DFT results

1. SrMg<sub>2</sub>Pt (R3m): r2SCAN+SOC (remark: doubtful: it includes the strain energy of another functional's geometry) E<sub>f</sub> -0.52 eV per atom
2. FeCoNi<sub>3</sub> (P3m1): r²SCAN (remark: doubtful: it includes the strain energy of another functional's geometry) E<sub>f</sub> 0.01 eV per atom
3. ZrAg<sub>4</sub> (Immm): r²SCAN E<sub>f</sub> -0.02 eV per atom
4. Cs<sub>2</sub>TlAs (P2<sub>1</sub>/m): PBEsol+D3(BJ) (remark: doubtful: it includes the strain energy of another functional's geometry) E<sub>f</sub> -0.34 eV per atom
5. Ta<sub>5</sub>MoPt<sub>10</sub> (Immm): PBEsol E<sub>f</sub> -0.61 eV per atom
6. SnGeSi<sub>14</sub>C<sub>4</sub> (Pm): rSCAN (remark: doubtful: it includes the strain energy of another functional's geometry) E<sub>f</sub> 0.32 eV per atom
7. Co12NiPd3 (P-6m2): PBEsol E<sub>f</sub> 0.07 eV per atom
8. Sc<sub>2</sub>PAs (P6<sub>3</sub>/mmc): PBEsol E<sub>f</sub> -1.44 eV per atom
9. Mo<sub>5</sub>Cr<sub>3</sub>N<sub>8</sub> (P3m1): PET-OMat-S (machine-learned potential) E<sub>f</sub> -0.51 eV per atom
10. FrNaLiP (Pmn2<sub>1</sub>): PET-MAD-S 1.6 (machine-learned potential) E<sub>f</sub> -0.45 eV per atom
11. Ni<sub>3</sub>Ge<sub>2</sub> (R-3m): LDA (remark: doubtful: it includes the strain energy of another functional's geometry) E<sub>f</sub> -0.30 eV per atom
12. InAl<sub>4</sub>P<sub>3</sub>Sb<sub>2</sub> (R3m): PET-OMAD-S (machine-learned potential) E<sub>f</sub> -0.27 eV per atom